[DFT (r2SCAN)] m-hafnia, Se substituting for O, O sublattice position coordinated by 3 Hf atoms, mean separation 2.08 Å, total spin magnetization 0 μB (charge state 0), 1 μB (charge state -1) (remark: one charge would lose its carrier to a band; this method missed its lab check): (0/1−) level relative to the valence band maximum = 4.66 eV, (0/1−) level's depth below the conduction band minimum = -0.07 eV
[hybrid DFT (HSE06)] a-In-Ga-Zn-O (In:Ga:Zn = 4:1:1) containing an O_i defect, site of a peroxide dumbbell at defect charge 0, one O lying 2.01 Å from Zn and 2.21 and 2.65 Å from two In, its partner 2.20 and 2.26 Å from two In (remark: a learned potential made the glass; not checked against measurements, and a related check on crystals missed; one site in one model; includes a lasting rearrangement of the glass): (0/2−) level relative to the valence band maximum = 2.00 eV
[hybrid DFT (HSE06)] anatase (titanium dioxide), Pt at an interstitial site (remark: a lower state may be missing; spin-orbit coupling matters here, and is left out; less sure for a partly filled d or f shell; an unsure finite-size correction; the carriers may be the host's own; a charge may not be stable; the host's gap is unsure; this method missed its lab check): (5+/4+) level relative to the valence band maximum = 0.32 eV, (5+/4+) level's depth below the conduction band minimum = 3.36 eV
[HSE06 (relaxed in HSE06)] O-site N in amorphous In-Ga mixed oxide ([In]:[Ga] = 2:1), site: O, original bond lengths: O–Ga 1.92 and 1.93 Å, O–In 2.12 and 2.17 Å (remark: a learned potential made the glass; not checked against measurements, and a related check on crystals missed; one site in one model): (1+/1−) level relative to the valence band maximum = 1.61 eV
[PBEsol on r2SCAN geometries] additional calcium atom in an a-C:H matrix with 36 atomic percent hydrogen, mean over the most stable site of each cell (remark: not checked against measurements; the glass is a bond-switching model; charge or spin leaves the guest in some cells): (1+/0) level relative to the valence band maximum = 1.25 eV
[r2SCAN+rVV10] Sn replacing one P atom in isolated phosphorene (remark: depends on the cell's size; such values missed their lab check): (0/1−) level relative to the valence band maximum = 0.54 eV, (0/1−) level's depth below the conduction band minimum = 0.49 eV, position of the 0/-1 defect transition level relative to E_vac = -4.66 eV
[hybrid DFT (HSE06)] beta-silicon nitride, As substituting for N, at the N site with 3 Si neighbors (average distance 1.73 Å), spin moment 1 μB in the +1 charge state and 0 μB in the 0 charge state, with the 0 charge state in a metastable structure (remark: one charge is never the lowest (negative U)): (1+/0) level relative to the valence band maximum = 2.34 eV, (1+/0) level's depth below the conduction band minimum = 3.43 eV
[r2SCAN+rVV10 + SOC] freestanding 1T-PtS2 monolayer with one Bi adatom (remark: its spin or shape changed in this method; such values missed their lab check): (2+/1+) level relative to the valence band maximum = -0.76 eV, (2+/1+) level's depth below the conduction band minimum = 2.78 eV, position of the +2/+1 defect transition level relative to E_vac = -7.36 eV